First-principles data

DFT-PBEsol run on Al2Si2Y (space group P-3m1, No. 164) finished: N(E) within ~0.2 eV of EF = 0.322 states/eV per atom
DFT-HSE06 run on LiCuIn2Te4 (space group I-4), +3% biaxial strain in the (001) plane finished: calculated E_gap = 1.34 eV
MACE-MPA-0 (machine-learned potential) run on BeBi2Ge (space group R3m, No. 160) finished: C44 = 11.36 GPa, Poisson's ratio (Voigt–Reuss–Hill average) = 0.370, longitudinal wave velocity of the polycrystalline aggregate = 2.947 km s⁻¹, polycrystalline transverse sound velocity = 1.339 km s⁻¹, θD from elastic constants = 147.3 K
PET-OMat-S (machine-learned potential) run on Zn2InGaO5 (space group P63/mmc), +1.5% biaxial strain in the (0001) plane finished: energy difference ΔE with respect to the unstrained lattice = 3.913 meV atom⁻¹, mean in-plane stress σ∥ (positive = tensile) = 3.312 GPa
DFT-PBEsol run on Al4CoNiRu2 (space group Cmmm, No. 65), -2% equibiaxial strain in (001) finished: N(E) within ~0.2 eV of EF = 0.495 states/eV per atom, energy difference ΔE with respect to the unstrained lattice = 11.18 meV atom⁻¹, mean in-plane stress σ∥ (positive = tensile) = -7.090 GPa
PBE+U run on Ag2ZnV2F14 (space group C2/m) finished: volume = 13.7 Å^3/atom
LAK run on LuAP (LuAlO3) (space group R3c, No. 161), +1.6% equibiaxial strain in (0001) finished: calculated lowest direct band-gap energy E_dir = 5.715 eV
PBE+D4 run on Al2AsB2N3 (space group R3m, No. 160), pressure: 1 GPa finished: volume = 10.1 Å^3/atom